Simulation summary

Task: estimate the HSE06-D3//r2SCAN+rVV10 result for SiH2(NEt2)2 adsorbed on amorphous InGaZnO4 with 6.9 OH per nm² (molecular adsorption, coverage 0.43 nm⁻²) (remark: not checked against measurements; one small patch, and a learned potential made the glass; the surface is metastable, as it has a lower form; at best metastable, as a reacted form is lower in r2SCAN+rVV10; a bond of the surface opens).
Answer: Ead (negative values indicate attraction to the surface) -1.66 eV

Task: estimate the optB88-vdW//rev-vdW-DF2 result for RuF4 adsorbed on the Al-terminated RuAl(100) surface precovered with 9.3 Al atoms/nm² (surface cell area 1.07 nm²) (remark: the same calculation in rev-vdW-DF2 missed its lab check on clean surfaces; an adsorbed state may be short-lived).
Answer: adsorption energy, with more negative values meaning stronger binding -7.03 eV and adsorption energy penalty vs. the clean surface (positive = weaker binding) 1.59 eV

Task: estimate the r2SCAN+rVV10 result for SiH4 adsorbed on hydroxylated m-ZrO2(001), 7.5 bridging OH nm⁻² (molecular adsorption, coverage 0.93 nm⁻²) (remark: not checked against measurements).
Answer: Ead (negative values indicate attraction to the surface) -0.33 eV

Task: estimate the r2SCAN+rVV10 result for atomic Cl adsorbed on α-cristobalite SiO2(101) with 4.9 OCH3 per nm² (coverage of 0.61 nm⁻²) (remark: not checked against measurements; at best metastable, as a reacted form is lower in r2SCAN+rVV10).
Answer: Ead (negative values indicate attraction to the surface) -0.70 eV and adsorption energy relative to ½ Cl2 0.61 eV

Q: What does r2SCAN+rVV10 in VASP give for pyrrole adsorbed on bare cubic TaN(100), distorted (molecular adsorption, coverage 0.65 nm⁻²) (remark: this method missed its lab check; the thin slab distorts; the surface is metastable, as it has a lower form)?
A: The Ead (negative values indicate attraction to the surface) is -2.04 eV.

Q: What does r2SCAN+rVV10//rev-vdW-DF2 give for adsorbed Al(CH3CH(CH2)CH3)3 on the aluminum-terminated (110) surface of Al3Ta (remark: the same calculation in rev-vdW-DF2 missed its lab check; some starts fell apart, so it may be short-lived)?
A: The adsorption energy, with more negative values meaning stronger binding is -1.31 eV and the formation energy E_f with respect to solid aluminum and gaseous CH4 and H2 is 7.46 eV.

Q: What does RPBE-D3//r2SCAN+rVV10 give for W(NtBu)2(NMe2)2 adsorbed on β-Si3N4(0001) with 6.0 F and 6.0 NH per nm² (molecular adsorption, coverage 0.67 nm⁻²) (remark: not checked against measurements)?
A: The Ead (negative values indicate attraction to the surface) is -0.74 eV.

Task: estimate the HSE06-D3//r2SCAN+rVV10 result for AlCl3 on the bare p(2×2)-reconstructed Ge(100) surface with buckled dimers (molecular adsorption, coverage 0.78 nm⁻²) (remark: the same calculation in r2SCAN+rVV10 missed its lab check; counts from the monomer, though the vapour can be largely dimers).
Answer: Ead (negative values indicate attraction to the surface) -1.96 eV

Task: estimate the r2SCAN+rVV10 result for Si2Cl6 on hydroxylated α-Al2O3(0001) with 15.3 bridging OH per nm² (molecular adsorption, coverage 0.73 nm⁻²) (remark: not checked against measurements; partly dissociated, with a bond stretched by over 18%; a bond of the surface opens).
Answer: Ead (negative values indicate attraction to the surface) -0.93 eV

Task: estimate the r2SCAN+rVV10 result for GaCl3 adsorbate on the clean (111) surface of rhodium (molecular adsorption, coverage 1.01 nm⁻²) (remark: this method missed its lab check; counts from the monomer, though the vapour can be largely dimers; at best metastable, as a reacted form is lower in r2SCAN+rVV10).
Answer: Ead (negative values indicate attraction to the surface) -2.78 eV

Q: What does optB88-vdW//rev-vdW-DF2 give for MoF3* on Mo(111) (remark: the same calculation in rev-vdW-DF2 missed its lab check)?
A: The adsorption energy, with more negative values meaning stronger binding is -6.06 eV and the formation energy E_f with respect to solid molybdenum and gaseous HF and H2 is -4.89 eV.

Task: estimate the HSE06-D3//r2SCAN+rVV10 result for MeSH adsorbed on Si(100)-(2×1), with one OH and one H on each dimer, and every OH on the same side of the row (molecular adsorption, coverage 0.85 nm⁻²) (remark: not checked against measurements).
Answer: Ead (negative values indicate attraction to the surface) -0.54 eV

Q: What does rev-vdW-DF2 give for CoCp2 adsorbed on bare Pt(111) (coverage 0.94 per nm², intact) (remark: the same calculation in r2SCAN+rVV10 missed its lab check; at best metastable, as a reacted form is lower in r2SCAN+rVV10)?
A: The Ead (negative values indicate attraction to the surface) is -2.03 eV.

Q: What does rev-vdW-DF2 give for SiMe3Cl adsorbed on bare C54-TiSi2(001) (molecular adsorption, coverage 0.64 nm⁻²) (remark: not checked against measurements; the thin slab distorts; the surface is metastable, as it has a lower form; at best metastable, as a reacted form is lower in r2SCAN+rVV10)?
A: The Ead (negative values indicate attraction to the surface) is -0.80 eV.

Task: estimate the r2SCAN+rVV10//rev-vdW-DF2 result for CH3NCH2* on Ni(111) (remark: the same calculation in rev-vdW-DF2 missed its lab check).
Answer: adsorption energy, with more negative values meaning stronger binding -1.51 eV and energy of formation from CH4(g), NH3(g) and H2(g) 1.98 eV

Q: What does r2SCAN+rVV10 give for CHF3 adsorbed on hydroxylated wurtzite ZnO(10-10), with 3.0 terminal OH, 3.0 bridging OH and 3.0 H2O per nm² (molecular adsorption, coverage 0.75 nm⁻²) (remark: not checked against measurements)?
A: The Ead (negative values indicate attraction to the surface) is -0.36 eV.

Q: What does rev-vdW-DF2//r2SCAN+rVV10 give for HCHO adsorbate on dimerized Si0.5Ge0.5(100), 2×1 reconstruction, every dimer atom carrying exactly one H (molecular adsorption, coverage 0.82 nm⁻²) (remark: not checked against measurements; one random arrangement of the alloy; at best metastable, as a reacted form is lower in r2SCAN+rVV10)?
A: The Ead (negative values indicate attraction to the surface) is -0.23 eV.

Task: estimate the ωB97M-V//r2SCAN+rVV10 result for BF3 adsorbed on bare β-Ga2O3(010) (coverage 0.73 per nm², intact) (remark: not checked against measurements; the surface is metastable, as it has a lower form).
Answer: Ead (negative values indicate attraction to the surface) -2.53 eV

Task: estimate the optB88-vdW//rev-vdW-DF2 result for C2H4 adsorbed on Ir(111) (remark: the same calculation in rev-vdW-DF2 missed its lab check).
Answer: adsorption energy, with more negative values meaning stronger binding -1.35 eV and E_f (vs. CH4(g), H2(g)) 0.97 eV

Task: estimate the r2SCAN+rVV10 result for C2H4 adsorbed on bare Cu(111) (coverage 1.14 per nm², intact) (remark: this method missed its lab check).
Answer: Ead (negative values indicate attraction to the surface) -0.63 eV

Task: estimate the ωB97M-V//r2SCAN+rVV10 result for SiH4 adsorbed on hydroxylated MgO(111), with 13.1 bridging OH per nm² (molecular adsorption, coverage 1.09 nm⁻²) (remark: not checked against measurements).
Answer: Ead (negative values indicate attraction to the surface) -0.20 eV

Task: estimate the rev-vdW-DF2 result for CH3NCH2 adsorbed on the (110) facet of Mo3Si with Si as the terminating layer (remark: this method missed its lab check).
Answer: adsorption energy, with more negative values meaning stronger binding -1.68 eV and energy of formation from CH4(g), NH3(g) and H2(g) 1.43 eV

Q: What does HSE06-D3//r2SCAN+rVV10 give for SiH4 adsorbed on AlN(0001), with NH2 on three in four of the top Al atoms and NH3 on the rest (coverage 1.00 per nm², intact) (remark: not checked against measurements; the slab has an unscreened polarization field)?
A: The Ead (negative values indicate attraction to the surface) is -0.27 eV.

Q: What does r2SCAN+rVV10//rev-vdW-DF2 give for SiI3CH2CHCH2 adsorbed on the (111) facet of NiSi2 with Si as the terminating layer (remark: the same calculation in rev-vdW-DF2 missed its lab check)?
A: The adsorption energy, with more negative values meaning stronger binding is -1.44 eV and the formation energy with CH4(g), SiH4(g), HI(g) and H2(g) as reference species is -0.36 eV.

Q: What does r2SCAN+rVV10 give for adsorbed HfF4 on clean RuO2(110) (molecular adsorption, coverage 0.85 nm⁻²) (remark: this method missed its lab check; the slab's magnetism is unchecked; the slab's magnetism is probably much exaggerated)?
A: The Ead (negative values indicate attraction to the surface) is -2.86 eV.

Task: estimate the rev-vdW-DF2 result for SiH3F adsorbed on W(110) (remark: this method missed its lab check).
Answer: adsorption energy, with more negative values meaning stronger binding -2.72 eV and energy of formation from HF(g), SiH4(g) and H2(g) -3.82 eV

Q: What does r2SCAN+rVV10//rev-vdW-DF2 give for SiCl3OCH3 adsorbed on Si-terminated TaSi2(10-12) (remark: the same calculation in rev-vdW-DF2 missed its lab check)?
A: The adsorption energy, with more negative values meaning stronger binding is -0.52 eV and the E_f vs. CH4(g), H2O(g), SiH4(g), HCl(g) and H2(g) is -2.81 eV.

Task: estimate the r2SCAN+rVV10//rev-vdW-DF2 result for CH3OH adsorbed on Si-terminated hexagonal MoSi2(10-11) (remark: the same calculation in rev-vdW-DF2 missed its lab check).
Answer: adsorption energy, with more negative values meaning stronger binding -0.73 eV and energy of formation from CH4(g), H2O(g) and H2(g) 0.55 eV

Task: estimate the HSE06-D3//r2SCAN+rVV10 result for SiCl4 adsorbed on bare monoclinic HfO2(-111) (coverage 0.76 per nm², intact) (remark: not checked against measurements; at best metastable, as a reacted form is lower in r2SCAN+rVV10).
Answer: Ead (negative values indicate attraction to the surface) -2.06 eV

Q: What does HSE06-D3//r2SCAN+rVV10 give for SF6 on rutile-phase SnO2(110) bearing 4.7 singly coordinated OH and 4.7 bridging OH per nm² (molecular adsorption, coverage 0.78 nm⁻²) (remark: not checked against measurements; depends on the slab's thickness)?
A: The Ead (negative values indicate attraction to the surface) is -0.27 eV.

Task: estimate the r2SCAN+rVV10//rev-vdW-DF2 result for HI adsorbed on Al-terminated Al3Ti(110) (remark: the same calculation in rev-vdW-DF2 missed its lab check; some starts fell apart, so it may be short-lived).
Answer: adsorption energy, with more negative values meaning stronger binding -0.28 eV

Q: What does r2SCAN+rVV10 give for ZrCl4 adsorbed on GaN(0001) with NH2 on 3/4 of the top Ga atoms and NH3 on the remaining 1/4 (molecular adsorption, coverage 0.95 nm⁻²) (remark: not checked against measurements; the slab has an unscreened polarization field)?
A: The Ead (negative values indicate attraction to the surface) is -1.69 eV.